Compound & Space group & Method & Hydrogenic acceptor ionization energy E$_{A}$ [meV] & Acceptor Bohr radius [Å] & Static relative permittivity ε$_{r}$ screening a point charge \\
\hline
rhombohedral RbY$_{2}$InSe$_{4}$ & R$\bar{3}$m & r2SCAN+rVV10 & 76.6 & 5.9 & 16.0 \\